Compound & Space group & Theory & Energy of formation [eV per atom] \\
\hline
Sn5SiAs6 & Cm & HSE06+D3(BJ) & -0.1 \\
Ti$_6$CSb & #148 & optB88-vdW & -0.4 \\
Ti$_3$Nb$_3$Ir$_2$ & #25 & DFT (PBEsol) & -0.5 \\
Sr$_2$CaAlN$_3$ & #123 & SevenNet-l3i5 (machine-learned potential) & -0.7 \\
Ba$_2$TiSnSe$_6$ & #225 & r2SCAN meta-GGA & -1.3 \\
chalcopyrite CdSnSb$_2$ & - & r2SCAN meta-GGA & -0.1 \\
HfMoSn & #107 & r2SCAN+SOC & -0.2 \\
Hg$_4$S$_2$SeTe & #82 & r2SCAN meta-GGA & -0.2 \\